{"compound": "α-cristobalite SiO2(101) with 4.9 single silanols per nm²", "system": "band of the Si-O stretch of OH bonded to Si (mixed with the bend of OH bonded to Si; motion of the slab's own bonds; 5 modes per cell) at the reacting site before the step O-H* + Si(nPr)Cl3 → O-SiCl3* + C3H8, 1.6 nm² cell", "method": "PBEsol", "remark": "not checked against measurements; rough, from few k-points", "in-plane infrared intensity I_x + I_y per cell [km/mol]": 610}